DFT results

[PBE0-D3(BJ)/SMD//B3LYP-D4] aqueous cleavage of the Si-O bond of Si(OH)3-OGe(OH)3 (a cluster model of SiGe's oxide) by OH⁻ with N(CH3)4⁺, 3 further explicit waters, etchant at 1 mol/L, its parts already together, associative path (remark: this method missed its lab check): reactant-complex free energy at 25 °C, referenced to the free reactants = -31.7 kJ/mol, G(TS1) − G(separated reactants) for Si–O bond formation with H transfer at 25 °C = 17.1 kJ/mol, G(adduct intermediate) − G(separated reactants) at 25 °C = -0.6 kJ/mol, G(TS2) − G(separated reactants) for the Si–O bond-breaking step at 25 °C = 13.6 kJ/mol, free energy of the product complex with respect to the isolated reactants at 25 °C = -20.7 kJ/mol
[HSE06 ΔSCF on r2SCAN+rVV10 geometries] bare β-Ga2O3(010), surface Ga atom (bonded to 5 O; 1.7 Å below the adsorbate-free surface's top heavy atom) beside the adsorbed product of the step TiCl4 → TiCl3* + Cl*, coverage 0.73 per nm² (remark: its lab check passed, but had no case like this; the surface is metastable, as it has a lower form; the product may have lower forms): ΔEB(Ga 2p3/2) relative to the substrate line = 0.82 eV
[GGA-PBEsol] TiB2 (P6/mmm), AlB2-type structure, in shear on (0001) along [1-100], other stresses relaxed (remark: the same calculation in r2SCAN missed its lab check): theoretical shear strength at the first true-stress peak = 48.4 GPa
[rev-vdW-DF2] the reaction Al(CH3)3* → Al(CH3)2* + CH3* on Mo(110) precovered with 8.0 Cl per nm², 1.12 nm² cell (remark: the saddle has no imaginary mode on a rigid slab; the layer rearranges into a higher form than its reference, and a lower one may exist): TS Al···C distance (bond cleavage) = 3.04 Å, q_ads(TS), net Bader charge = 0.19 e, ΔE_ZPE‡ for the forward reaction = 0.05 eV